According to LDA (VWN), Cu₂GaScO₄ [P3̄m1, no. 164] has a calculated smallest direct gap of 1.534 eV.